Relaxed structures from a DFT study of a Si vacancy near the interface of Al2O3 on Si(001)

They can include metastable forms and reference structures, such as a clean host or a free molecule. Learned potentials proposed many of the starting structures, and made any amorphous part.

A periodic cell (Al54H4O93Si103, charge +1, net moment 1 μB), relaxed in r2SCAN:
254
Lattice="10.8885 0 0 0 10.8885 0 0.0498 0.3116 31.9149" pbc="T T T"
O 1.413 4.222 0.062
O 3.994 7.084 0.126
Si 0.202 5.28 0.543
Si 5.068 5.912 0.54
Si 5.959 10.418 0.51
Si 8.335 2.568 0.556
Si 10.659 0.43 0.686
Si 2.524 3.168 0.721
Si 3.001 8.246 0.728
Si 7.69 8.748 0.656
Si 6.825 1.329 1.849
Si 1.343 6.951 1.82
Si 9.522 4.153 1.891
Si 6.76 6.961 1.86
Si 9.452 9.685 1.889
Si 1.385 1.533 1.98
Si 4.068 4.331 1.994
Si 4.264 9.667 2.023
Si 5.473 2.827 3.164
Si 8.159 5.575 3.181
Si 10.876 8.301 3.182
Si 2.787 0.139 3.261
Si 10.848 2.841 3.34
Si 2.668 5.648 3.322
Si 8.162 0.123 3.355
Si 5.495 8.253 3.392
Si 4.109 1.528 4.611
Si 6.808 4.203 4.565
Si 9.512 6.949 4.574
Si 1.354 9.655 4.58
Si 9.514 1.485 4.699
Si 1.341 4.236 4.652
Si 4.059 6.942 4.694
Si 6.834 9.633 4.718
Si 5.438 0.146 6.001
Si 10.885 0.104 5.998
Si 2.724 2.865 5.98
Si 8.143 2.87 6
Si 5.443 5.543 5.977
Si 10.867 5.603 5.978
Si 2.701 8.321 6
Si 8.195 8.27 6.027
Si 1.369 1.475 7.332
Si 9.518 4.235 7.341
Si 6.787 1.508 7.375
Si 4.083 4.207 7.356
Si 6.801 6.914 7.353
Si 1.347 6.95 7.357
Si 4.066 9.671 7.358
Si 9.514 9.656 7.392
Si 2.707 0.127 8.724
Si 10.882 2.837 8.678
Si 5.426 2.857 8.738
Si 2.735 5.583 8.709
Si 8.167 5.572 8.72
Si 5.438 8.3 8.707
Si 10.889 8.31 8.723
Si 8.108 0.119 8.761
Si 1.351 4.199 10.031
Si 4.068 1.473 10.081
Si 9.495 1.519 10.063
Si 6.805 4.221 10.076
Si 4.098 6.947 10.084
Si 9.512 6.969 10.056
Si 1.349 9.66 10.095
Si 6.707 9.662 10.165
Si 10.836 0.119 11.447
Si 2.736 2.834 11.424
Si 5.505 5.617 11.448
Si 10.879 5.568 11.352
Si 2.709 8.285 11.444
Si 8.12 2.831 11.453
Si 8.163 8.314 11.45
Si 5.293 0.134 11.584
Si 1.195 1.616 12.701
Si 4.174 4.17 12.714
Si 9.476 4.292 12.698
Si 1.349 6.871 12.724
Si 9.491 9.667 12.847
Si 6.805 1.442 12.864
Si 6.86 6.98 12.862
Si 3.827 9.67 12.995
Si 2.827 5.528 13.989
Si 10.786 2.979 14.112
Si 0.115 8.342 14.08
Si 5.549 2.918 14.17
Si 8.31 5.644 14.249
Si 5.482 8.43 14.166
Si 8.151 11.013 14.303
Si 1.933 9.752 14.747
Si 1.447 4.234 15.344
Si 4.245 6.856 15.289
Si 9.621 1.528 15.555
Si 6.993 4.159 15.563
Si 9.663 7.071 15.631
Si 4.315 1.724 15.73
Si 6.733 9.708 15.757
Si 0.81 0.517 16.021
Si 2.229 2.33 16.503
Si 2.794 8.213 16.477
Si 5.813 5.833 16.682
Si 0.566 5.932 16.696
O 1.557 7.231 16.956
Si 8.011 8.143 17.028
Si 8.117 2.654 17.117
Si 5.663 0.515 17.172
O 6.947 6.894 17.26
H 0.744 10.712 17.349
O 7.097 1.348 17.591
O 3.589 8.83 17.727
H 5.055 5.294 17.823
O 2.118 2.364 18.16
O 0.536 5.188 18.151
O 8.565 8.775 18.392
O 8.442 3.343 18.514
O 5.223 0.43 18.785
Al 0.989 3.677 19.224
Al 1.62 0.899 19.273
O 1.457 10.088 19.268
Al 3.764 8.294 19.382
Al 7.053 0.873 19.494
O 5.459 7.629 19.541
O 8.806 0.597 19.657
O 0.324 2.069 19.653
O 2.438 4.655 19.662
O 5.351 4.739 19.836
Al 1.158 6.087 19.76
O 7.926 5.598 19.872
O 2.269 7.508 19.914
Al 6.256 6.153 20.033
Al 8.672 9.608 19.96
O 10.716 7.256 20.114
Al 7.736 3.771 20.188
O 6.631 2.338 20.32
O 6.934 10.129 20.324
Al 4.418 0.229 20.449
Al 0.873 8.819 20.352
O 2.878 1.094 20.515
O 0.12 4.747 20.475
Al 3.871 4.444 20.611
Al 9.866 1.573 20.664
Al 9.177 6.576 20.723
O 4.286 9.407 20.665
O 10.192 9.647 20.832
Al 6.023 8.692 20.974
O 8.135 8.079 21.089
O 9.131 3.109 21.221
O 4.127 3.048 21.66
O 6.109 6.675 21.762
O 5.282 0.743 21.902
Al 2.715 2.008 22.038
O 3.421 5.547 22.013
O 10.661 0.93 22.074
Al 5.867 2.523 22.074
O 6.963 4.072 22.055
Al 10.529 4.37 22.141
O 1.41 9.231 22.118
O 1.478 3.285 22.227
O 9.116 5.651 22.262
Al 10.656 10.028 22.535
O 6.224 9.151 22.734
Al 4.684 6.49 22.759
O 7.398 1.678 22.914
Al 8.233 8.437 22.88
Al 6.697 10.94 22.905
Al 8.361 3.125 23.006
Al 2.195 4.708 22.985
O 0.739 5.653 23.029
Al 7.266 5.571 23.107
O 10.021 8.317 23.203
O 8.371 10.211 23.245
O 4.002 7.969 23.287
O 2.129 1.04 23.367
Al 2.454 8.779 23.419
O 10.105 3.147 23.513
Al 0.352 1.721 23.643
O 5.328 2.744 23.968
O 5.51 5.564 23.973
Al 10.922 7.001 23.963
O 7.667 7.152 23.955
O 7.966 4.344 24.329
Al 5.007 9.207 24.267
O 10.726 10.838 24.276
O 2.989 4.101 24.409
O 5.788 10.845 24.508
O 1.486 7.867 24.596
O 3.25 9.855 24.629
Al 4.756 4.208 24.701
Al 9.108 10.476 24.852
Al 2.218 0.468 25.108
Al 5.122 1.439 25.093
O 1.044 2.026 25.399
O 10.272 6.154 25.364
Al 8.884 5.067 25.606
Al 7.395 7.677 25.645
O 5.711 8.301 25.647
O 3.492 1.607 25.715
O 8.55 9.04 25.713
Al 2.325 3.171 25.877
O 8.556 0.605 26.203
Al 1.98 8.413 26.245
O 7.727 6.103 26.449
O 1.486 10.208 26.433
O 4.484 4.344 26.479
O 1.856 4.923 26.54
O 5.899 2.03 26.577
O 9.877 4.229 26.829
O 3.468 7.443 26.765
Al 0.286 5.731 26.929
Al 3.395 5.706 27.074
Al 7.364 1.369 27.202
O 0.789 7.507 27.212
Al 5.191 8.117 27.422
Al 8.23 9.75 27.379
Al 4.725 2.86 27.677
O 7.245 8.29 27.694
Al 0.425 10.87 27.721
O 2.735 2.901 27.756
Al 9.68 2.979 28.008
O 9.953 9.725 27.95
O 7.971 2.648 28.194
Al 7.612 6.587 28.178
O 7.056 10.885 28.239
O 10.62 1.518 28.343
O 5.648 6.538 28.26
O 4.677 9.427 28.384
O 9.429 6.886 28.55
Al 10.632 8.133 28.506
O 0.519 5.217 28.696
O 4.431 1.35 28.777
Al 1.911 4.191 28.906
O 3.313 5.284 28.856
O 1.793 10.937 28.939
Al 2.703 1.539 28.961
O 5.595 3.776 28.958
Al 5.448 10.75 29.13
O 7.952 5.221 29.302
Al 5 5.4 29.421
Al 7.276 3.633 29.536
Al 9.806 5.404 29.629
O 9.904 3.51 29.701
O 1.646 2.684 29.916
O 0.55 8.575 29.914
Al 10.846 2.067 30.185
Al 1.387 9.942 30.382
O 5.67 10.905 30.857
O 0.374 0.427 31.042
O 5.505 5.556 31.046
O 7.509 3.156 31.163
O 10.269 6.006 31.185
H 8.155 8.677 31.187
O 2.598 9.621 31.521
H 3.396 2.845 31.569
O 9.753 1.976 31.899

A periodic cell (Al54H4O93Si103), relaxed in r2SCAN:
254
Lattice="10.8885 0 0 0 10.8885 0 0.0498 0.3116 31.9149" pbc="T T T"
O 1.428 4.186 0.1
O 4.014 7.062 0.145
Si 5.09 5.887 0.548
Si 5.997 10.397 0.509
Si 8.36 2.556 0.56
Si 0.226 5.256 0.562
Si 10.692 0.426 0.69
Si 2.548 3.139 0.747
Si 7.726 8.726 0.676
Si 3.024 8.222 0.76
Si 6.86 1.307 1.862
Si 9.544 4.136 1.912
Si 1.371 6.923 1.855
Si 6.787 6.937 1.876
Si 9.491 9.673 1.904
Si 1.413 1.51 2.011
Si 4.099 4.304 2.012
Si 4.305 9.646 2.037
Si 5.507 2.803 3.189
Si 8.187 5.557 3.209
Si 0.022 8.285 3.214
Si 2.83 0.115 3.282
Si 8.199 0.106 3.379
Si 10.878 2.825 3.368
Si 2.705 5.62 3.355
Si 5.531 8.232 3.418
Si 4.146 1.502 4.645
Si 6.842 4.178 4.595
Si 9.547 6.926 4.608
Si 1.405 9.635 4.607
Si 9.551 1.466 4.734
Si 1.375 4.212 4.693
Si 4.101 6.914 4.731
Si 6.877 9.608 4.75
Si 0.057 0.091 6.026
Si 5.481 0.12 6.04
Si 2.762 2.837 6.023
Si 8.176 2.854 6.036
Si 5.484 5.511 6.023
Si 0.012 5.582 6.025
Si 2.738 8.294 6.037
Si 8.238 8.248 6.07
Si 1.407 1.463 7.396
Si 6.836 1.48 7.416
Si 4.122 4.169 7.408
Si 9.548 4.211 7.394
Si 1.389 6.928 7.408
Si 6.85 6.88 7.402
Si 4.107 9.64 7.4
Si 9.596 9.629 7.413
Si 0.018 2.83 8.744
Si 5.478 8.259 8.747
Si 2.748 0.092 8.775
Si 8.215 0.107 8.761
Si 5.464 2.812 8.796
Si 2.763 5.546 8.754
Si 8.216 5.552 8.795
Si 0.055 8.292 8.792
Si 9.563 1.467 10.148
Si 1.374 4.195 10.107
Si 6.842 4.184 10.137
Si 4.13 6.896 10.133
Si 9.582 6.949 10.149
Si 6.846 9.623 10.116
Si 4.108 1.414 10.151
Si 1.398 9.642 10.186
Si 2.708 2.788 11.44
Si 8.169 2.804 11.506
Si 0.066 5.596 11.499
Si 5.526 5.567 11.51
Si 2.769 8.244 11.51
Si 8.21 8.301 11.512
Si 5.476 10.925 11.521
Si 0.019 0.115 11.559
Si 4.122 4.114 12.722
Si 9.515 4.26 12.778
Si 6.822 1.402 12.888
Si 1.395 1.48 12.914
Si 1.457 6.907 12.933
Si 6.902 6.943 12.913
Si 4.174 9.495 12.914
Si 9.528 9.65 12.943
Si 5.431 2.804 14.159
Si 10.846 2.979 14.152
Si 2.935 5.483 14.169
Si 2.831 10.919 14.186
Si 8.222 5.543 14.284
Si 10.89 8.245 14.271
Si 5.53 8.178 14.402
Si 8.126 10.991 14.363
Si 9.305 1.816 15.538
Si 1.434 4.298 15.477
Si 6.501 4.411 15.505
Si 4.747 6.201 15.537
Si 1.272 9.787 15.519
Si 4.067 1.46 15.589
Si 9.546 6.93 15.722
Si 6.766 9.626 15.847
Si 0.299 0.815 16.417
Si 2.143 2.342 16.587
Si 0.462 5.935 16.882
H 4.242 6.414 16.919
Si 5.555 0.414 17.127
Si 7.686 2.907 17.051
Si 8.014 8.057 17.148
O 7.049 6.778 17.443
O 6.864 1.453 17.52
O 1.272 7.298 17.466
Si 1.944 8.822 17.541
H 0.106 0.487 17.873
O 3.515 8.712 17.866
O 2.252 2.28 18.262
O 0.462 5.034 18.259
O 8.14 3.467 18.457
O 8.644 8.765 18.462
O 5.189 0.301 18.763
O 1.408 9.763 18.905
Al 6.483 6.161 18.988
Al 1.576 0.776 19.192
Al 1.177 3.584 19.268
Al 7.008 0.875 19.437
O 2.625 4.682 19.482
O 5.595 4.732 19.528
O 5.545 7.538 19.511
Al 3.884 8.117 19.473
O 8.779 0.636 19.622
O 0.379 2.011 19.688
O 7.978 5.679 19.809
Al 1.234 5.999 19.76
O 2.305 7.45 20.02
Al 8.678 9.676 19.978
Al 7.488 3.884 20.147
O 10.743 7.135 20.175
O 6.572 2.291 20.314
Al 4.095 4.452 20.41
Al 0.863 8.647 20.427
O 6.91 10.146 20.367
Al 4.488 10.91 20.438
O 2.835 0.755 20.458
Al 9.818 1.662 20.631
O 0.463 4.597 20.624
Al 9.097 6.674 20.705
O 10.29 9.67 20.741
O 4.369 9.22 20.756
Al 6.161 8.46 21.04
O 9.047 3.2 21.111
O 8.162 8.175 21.128
O 4.165 2.973 21.391
O 6.153 6.743 21.845
O 5.165 0.705 21.935
O 3.52 5.443 21.902
O 10.6 0.949 22.041
Al 2.915 1.786 21.97
Al 5.84 2.481 22.026
O 6.88 4.089 22.005
Al 10.433 4.488 22.111
O 1.438 9.207 22.073
O 9.103 5.714 22.205
O 1.654 3.021 22.349
Al 10.685 10.053 22.513
Al 4.69 6.476 22.714
O 6.302 9.136 22.789
O 7.362 1.683 22.857
Al 8.328 3.148 22.913
Al 2.239 4.608 22.86
Al 8.248 8.47 22.949
Al 6.702 10.92 22.892
O 0.786 5.599 23.005
Al 7.199 5.634 23.044
O 10.055 8.306 23.143
O 8.434 10.257 23.247
O 2.231 0.816 23.275
O 4.003 7.954 23.279
Al 0.513 1.869 23.424
O 10.108 3.201 23.367
Al 2.467 8.778 23.411
O 5.244 2.726 23.889
Al 0.062 6.976 23.918
O 5.503 5.578 23.974
O 7.737 7.14 23.993
O 7.963 4.358 24.25
O 10.847 10.77 24.243
Al 5.029 9.163 24.279
O 3.002 4.174 24.383
O 5.76 10.834 24.489
O 1.488 7.845 24.556
Al 4.76 4.213 24.666
O 3.224 9.738 24.754
Al 9.213 10.503 24.844
Al 2.13 0.431 25.047
Al 5.074 1.426 25.047
O 1.067 2.078 25.209
O 10.288 6.133 25.319
Al 8.883 5.057 25.549
O 3.447 1.574 25.654
Al 7.442 7.678 25.668
O 5.749 8.284 25.656
O 8.587 9.067 25.689
Al 2.345 3.163 25.797
O 8.614 0.638 26.175
Al 2.035 8.45 26.178
O 7.758 6.083 26.449
O 1.458 10.231 26.448
O 5.896 2.025 26.516
O 4.51 4.334 26.45
O 1.868 4.889 26.553
O 9.88 4.21 26.784
O 3.496 7.432 26.751
Al 0.295 5.733 26.889
Al 3.415 5.696 27.033
Al 7.374 1.375 27.144
O 0.82 7.513 27.157
Al 5.207 8.1 27.416
Al 8.261 9.753 27.36
O 2.767 2.871 27.701
Al 4.754 2.863 27.652
O 7.299 8.278 27.669
Al 0.442 10.851 27.763
Al 9.69 2.972 27.981
O 9.963 9.719 27.964
O 7.977 2.639 28.169
Al 7.647 6.576 28.174
O 7.071 10.889 28.187
O 10.65 1.519 28.328
O 5.69 6.541 28.27
O 4.715 9.41 28.391
O 9.463 6.882 28.546
Al 10.675 8.121 28.471
O 0.526 5.213 28.662
O 4.468 1.349 28.76
Al 1.928 4.185 28.802
O 3.342 5.269 28.814
Al 2.737 1.542 28.937
O 5.626 3.773 28.938
O 1.832 10.94 28.955
Al 5.484 10.747 29.118
O 7.983 5.214 29.304
Al 5.019 5.392 29.409
Al 7.306 3.624 29.529
Al 9.839 5.398 29.623
O 9.919 3.501 29.679
O 1.677 2.705 29.868
O 0.605 8.579 29.868
Al 10.886 2.078 30.173
Al 1.426 9.938 30.392
O 5.718 10.892 30.848
O 0.413 0.433 31.042
O 5.505 5.537 31.043
O 7.54 3.144 31.159
O 10.316 5.981 31.185
H 8.197 8.651 31.21
H 3.395 2.806 31.581
O 2.605 9.594 31.557
O 9.787 1.974 31.901

A periodic cell (Al54H4O93Si103), relaxed in r2SCAN:
254
Lattice="10.8885 0 0 0 10.8885 0 0.0498 0.3116 31.9149" pbc="T T T"
O 9.686 1.675 -0.003
O 1.349 4.169 0.123
O 3.942 7.064 0.17
Si 5.925 10.399 0.532
Si 8.308 2.563 0.572
Si 0.161 5.259 0.582
Si 5.03 5.898 0.568
Si 10.637 0.439 0.699
Si 7.649 8.723 0.701
Si 2.475 3.133 0.781
Si 2.957 8.225 0.79
Si 6.792 1.315 1.872
Si 9.474 4.142 1.937
Si 1.296 6.923 1.876
Si 6.712 6.941 1.913
Si 9.424 9.677 1.908
Si 1.338 1.511 2.047
Si 4.032 4.308 2.025
Si 4.232 9.65 2.074
Si 5.426 2.799 3.209
Si 8.106 5.552 3.242
Si 10.822 8.28 3.232
Si 2.74 0.109 3.323
Si 8.123 0.102 3.389
Si 10.797 2.822 3.398
Si 2.625 5.613 3.369
Si 5.456 8.232 3.456
Si 6.749 4.175 4.624
Si 9.46 6.926 4.641
Si 1.295 9.63 4.641
Si 4.067 1.497 4.675
Si 1.301 4.204 4.719
Si 3.999 6.92 4.746
Si 9.462 1.459 4.755
Si 6.81 9.609 4.784
Si 5.369 5.515 6.034
Si 10.824 5.579 6.043
Si 5.396 0.108 6.07
Si 10.818 0.068 6.074
Si 2.674 2.819 6.061
Si 8.081 2.835 6.056
Si 8.155 8.241 6.125
Si 2.641 8.3 6.059
Si 1.313 1.415 7.419
Si 4.03 4.172 7.436
Si 9.458 4.201 7.387
Si 1.301 6.937 7.431
Si 6.706 6.892 7.422
Si 4.007 9.636 7.434
Si 6.749 1.458 7.451
Si 9.482 9.617 7.523
Si 10.802 2.79 8.723
Si 8.082 5.539 8.745
Si 5.383 2.805 8.803
Si 2.68 5.573 8.774
Si 5.338 8.263 8.821
Si 2.659 10.955 8.834
Si 10.898 8.284 8.873
Si 8.025 10.953 8.883
Si 1.255 4.203 10.031
Si 9.477 1.427 10.149
Si 6.782 4.152 10.131
Si 9.373 6.971 10.081
Si 4.003 1.453 10.164
Si 4.041 6.883 10.234
Si 1.407 9.585 10.328
Si 6.543 9.64 10.321
Si 10.668 5.49 11.309
Si 2.626 2.875 11.384
Si 8.059 2.728 11.501
Si 5.509 5.543 11.512
Si 8.062 8.308 11.535
Si 10.859 10.991 11.547
Si 5.076 0.116 11.806
Si 2.706 8.1 11.785
Si 4.096 4.128 12.707
Si 9.477 4.117 12.727
Si 1.095 6.719 12.714
Si 1.424 1.47 12.812
Si 6.693 1.421 12.94
Si 6.936 6.817 12.947
Si 9.433 9.656 12.896
Si 3.156 10.98 13.751
Si 2.704 5.5 13.916
Si 10.858 2.87 14.074
Si 10.834 8.239 14.128
Si 5.416 2.909 14.232
Si 3.536 7.691 14.153
Si 8.346 5.456 14.268
Si 8.081 10.993 14.341
Si 5.755 7.845 14.694
Si 1.468 9.799 15.078
Si 1.451 4.154 15.351
Si 4.122 1.415 15.512
Si 9.432 1.665 15.532
Si 6.791 4.248 15.588
Si 9.618 6.925 15.698
Si 6.807 9.621 15.862
Si 0.445 0.619 16.28
Si 2.612 8.282 16.335
Si 5.866 6.229 16.433
Si 2.169 2.235 16.51
Si 0.583 5.821 16.688
O 1.694 7.027 16.873
Si 5.592 0.417 17.115
Si 7.919 2.758 17.062
Si 8.092 8.079 17.146
H 4.584 6.047 17.163
O 6.957 1.393 17.53
O 7.004 6.833 17.518
O 3.663 8.666 17.496
H 0.307 10.95 17.662
O 2.246 2.326 18.173
O 0.543 5.13 18.174
O 8.318 3.377 18.472
O 8.705 8.721 18.478
O 5.169 0.39 18.74
Al 1.67 0.866 19.243
Al 1.12 3.639 19.196
Al 3.762 8.353 19.235
O 1.654 10.028 19.223
Al 7.039 0.9 19.425
O 5.469 7.74 19.419
O 2.564 4.658 19.547
O 8.802 0.634 19.623
O 0.372 2.055 19.599
O 5.484 4.792 19.645
Al 1.238 6.058 19.725
O 8.001 5.666 19.849
Al 6.339 6.27 19.758
O 2.321 7.499 19.831
Al 8.709 9.667 19.973
Al 7.659 3.838 20.128
O 10.791 7.223 20.133
O 6.609 2.34 20.292
Al 0.954 8.799 20.31
O 6.932 10.161 20.293
Al 4.429 0.213 20.416
O 2.907 1.094 20.501
Al 4.006 4.479 20.479
O 0.335 4.677 20.528
Al 9.879 1.638 20.598
O 4.269 9.398 20.623
Al 9.193 6.681 20.696
O 10.288 9.69 20.76
Al 6.002 8.699 20.935
O 9.114 3.168 21.138
O 8.193 8.161 21.093
O 4.199 3.096 21.566
O 6.101 6.758 21.59
O 5.247 0.763 21.898
O 3.46 5.545 21.91
O 10.675 0.977 22.018
Al 2.874 1.968 22.036
Al 5.891 2.537 22.03
O 6.969 4.113 21.998
Al 10.499 4.464 22.109
O 1.463 9.222 22.077
O 9.144 5.721 22.22
O 1.58 3.166 22.354
Al 10.74 10.071 22.482
Al 4.712 6.526 22.631
O 6.237 9.18 22.705
O 7.397 1.709 22.868
Al 8.377 3.148 22.931
Al 2.243 4.704 22.915
Al 8.264 8.493 22.872
Al 6.699 10.962 22.884
Al 7.297 5.608 23.047
O 0.78 5.654 23.004
O 4.03 7.98 23.247
O 10.056 8.354 23.166
O 8.382 10.26 23.243
O 2.232 0.943 23.306
O 10.12 3.21 23.419
Al 2.482 8.781 23.398
Al 0.489 1.86 23.48
O 5.329 2.778 23.931
O 5.548 5.608 23.858
Al 0.062 7.019 23.92
O 7.688 7.184 23.912
Al 5.028 9.208 24.249
O 10.815 10.844 24.22
O 7.99 4.374 24.271
O 3.043 4.205 24.39
O 5.773 10.866 24.479
O 1.507 7.867 24.564
Al 4.81 4.273 24.651
O 3.244 9.791 24.698
Al 9.195 10.502 24.817
Al 2.189 0.476 25.06
Al 5.124 1.47 25.059
O 1.09 2.102 25.264
O 10.3 6.165 25.325
Al 8.911 5.075 25.565
Al 7.442 7.702 25.615
O 5.754 8.316 25.621
O 3.493 1.616 25.661
O 8.609 9.058 25.674
Al 2.377 3.196 25.81
O 8.585 0.611 26.177
Al 2.04 8.469 26.188
O 4.548 4.388 26.439
O 7.761 6.119 26.415
O 1.49 10.259 26.436
O 5.92 2.048 26.543
O 1.889 4.924 26.559
O 3.512 7.467 26.737
O 9.899 4.241 26.798
Al 0.312 5.766 26.898
Al 3.442 5.734 27.037
Al 7.388 1.386 27.173
O 0.833 7.542 27.167
Al 8.267 9.78 27.336
Al 5.234 8.14 27.398
O 7.288 8.311 27.648
O 2.8 2.911 27.706
Al 4.771 2.895 27.657
Al 0.457 10.883 27.75
O 9.976 9.748 27.936
Al 9.704 3.001 27.992
Al 7.648 6.607 28.149
O 7.993 2.666 28.172
O 7.087 10.906 28.22
O 10.655 1.545 28.327
O 5.694 6.57 28.257
O 4.719 9.448 28.364
O 9.465 6.909 28.525
Al 10.671 8.156 28.466
O 0.534 5.246 28.67
O 4.479 1.379 28.769
Al 1.942 4.221 28.801
O 3.352 5.309 28.814
Al 2.749 1.572 28.942
O 5.633 3.811 28.941
O 1.833 10.972 28.962
Al 5.483 10.768 29.127
O 7.984 5.244 29.284
Al 5.028 5.431 29.413
Al 7.313 3.653 29.528
Al 9.837 5.429 29.621
O 9.92 3.53 29.688
O 1.678 2.737 29.855
O 0.582 8.619 29.87
Al 10.888 2.107 30.18
Al 1.405 9.973 30.403
O 5.661 10.888 30.866
O 0.393 0.471 31.051
O 5.479 5.578 31.055
O 7.513 3.173 31.159
O 10.276 6.003 31.194
H 8.102 8.637 31.232
H 3.318 2.781 31.623
O 2.553 9.608 31.589
